When a (11-20)-oriented surface of LaFe intermetallic (R-3m, #166) (slab thickness = 7.9 Å) is calculated with HSE06 (remark: doubtful: the result may owe much to the strain of another method's geometry), the total magnetic moment per atom is 0.74 μB/atom. When a thin (110)-oriented layer of HfCu2In intermetallic (thickness of about 9 Å, with substitution of the outermost Cu by Co) is calculated with PBEsol (remark: doubtful), the total magnetic moment per atom is 0.03 μB/atom. When a thin (001)-oriented layer of SrMgZn intermetallic (about 8 Å thick, orientation given in the ordered crystal's axes, with europium in place of the outermost strontium) is calculated with optPBE-vdW, the total magnetic moment per atom is 2.38 μB/atom. We ran PBEsol on the (110) surface of TiMnRh2 (P4/mmm) (8.7 Å film) and found that its total magnetic moment per atom is 1.07 μB/atom. We ran r²SCAN on VCo5 intermetallic (Cmmm, #65) (remark: doubtful) and found that its total magnetic moment per atom is 1.04 μB/atom. When Al7CoCu2Ni3Pt (Amm2, #38) is calculated with LDA (remark: doubtful: the smearing may have much effect on the result), the total magnetic moment per atom is 0.00 μB/atom. When ScCrAs2 (scandium chromium arsenide) (R-3m, #166) is calculated with PBEsol, the total magnetic moment per atom is 0.68 μB/atom. When a (110)-oriented surface of Ir5CoAl4 intermetallic (P4/mmm, #123) (slab thickness = 8.4 Å) is calculated with HISS, the total magnetic moment per atom is 0.34 μB/atom. We ran r²SCAN on a (110)-oriented surface of RuRh2Co intermetallic (P4/mmm, #123) (slab thickness = 3.7 Å) and found that its total magnetic moment per atom is 1.03 μB/atom. When the (100) surface of EuRh2Ge2 (I4/mmm) (6.2 Å film) is calculated with HSEsol, the total magnetic moment per atom is 1.37 μB/atom. When Ba4CrCuF12 (barium chromium copper fluoride) (C2/m, #12) is calculated with r²SCAN, the total magnetic moment per atom is 0.17 μB/atom. We ran HISS on a (100)-oriented surface of EuGa4 intermetallic (I4/mmm, #139) (slab thickness = 8.6 Å) and found that its total magnetic moment per atom is 1.43 μB/atom.